Relaxed structures from a DFT study of a free-standing 0.44 nm diameter [110] nanowire of Ru2Al3 (I4/mmm); 5 atoms per repeat

They can include metastable forms, forms that only their symmetry keeps from distorting, and reference structures, such as a clean host or a free molecule. Many lattices were held, and may come from another functional.

A wire (3 Al and 2 Ru atoms), relaxed in PBEsol:
5
Lattice="4.3502 0 0 0 14.8 0 0 -7.4 12.8172" pbc="T F F"
Al 0 2.996 4.886
Ru 2.175 2.808 6.136
Ru 0 4.921 6.29
Al 2.175 4.9 7.248
Al 0 2.874 7.483

A wire (3 Al and 2 Ru atoms), relaxed in r2SCAN:
5
Lattice="4.3502 0 0 0 14.8 0 0 -7.4 12.8172" pbc="T F F"
Al 0 3.005 4.894
Ru 2.175 2.785 6.133
Ru 0 4.937 6.287
Al 2.175 4.871 7.247
Al 0 2.902 7.483

A wire (3 Al and 2 Ru atoms, net moment 0.6 μB), relaxed in r2SCAN:
5
Lattice="4.3502 0 0 0 14.8 0 0 -7.4 12.8172" pbc="T F F"
Al 0 2.997 4.887
Ru 2.175 2.791 6.139
Ru 0 4.949 6.275
Al 2.175 4.862 7.259
Al 0 2.901 7.482
